Calculated properties

When Y5Zn2Te [No. 140] is calculated with DFT-r2SCAN, the formation energy is -0.58 eV per atom.
When La2CuN2F2 [No. 139] is calculated with DFT-r2SCAN, the formation energy is -2.23 eV per atom.
When NbNi4B2 [No. 65] is calculated with DFT-r2SCAN, the formation energy is -0.38 eV per atom.
When MnGa2 [No. 123] is calculated with DFT-r2SCAN, the formation energy is -0.16 eV per atom.
When ThSnN [P4/nmm] is calculated with DFT-r2SCAN, the formation energy is -1.36 eV per atom.
We ran r2SCAN+U+rVV10 on CoMn2Br6 [C2/m] and found that its formation energy is -1.01 eV per atom.
Experiment gives Th7Ru3 (P63mc) a formation enthalpy of -505.4 kJ/mol (hexagonal, 298 K). We ran DFT-r2SCAN on Th7Ru3 [P63mc] and found that its formation energy is -0.42 eV per atom.
We ran r2SCAN+rVV10 on C14H13NO5 [No. 2] and found that its formation energy is -0.29 eV per atom.
When Mn4Co11Ga5 [No. 166] is calculated with DFT-r2SCAN, the formation energy is -0.21 eV per atom.
When Ag2Au2Zn7 [No. 12] is calculated with DFT-r2SCAN, the formation energy is -0.11 eV per atom.
We ran r2SCAN+rVV10 on C6H14CuN4O12 [No. 2] and found that its formation energy is -0.86 eV per atom.
We ran r2SCAN+rVV10 on FrRb3I4 [Cmmm] and found that its formation energy is -1.70 eV per atom.
When K5IO6 [No. 12] is calculated with DFT-r2SCAN, the formation energy is -1.37 eV per atom.
We ran DFT-r2SCAN on NaPdTeO6 [No. 163] and found that its formation energy is -0.91 eV per atom.
We ran r2SCAN+rVV10 on ordered Cs1.5K0.5CdCl4 [No. 164] and found that its formation energy is -1.92 eV per atom.
We ran DFT-r2SCAN on La2YCu [No. 99] and found that its formation energy is -0.07 eV per atom.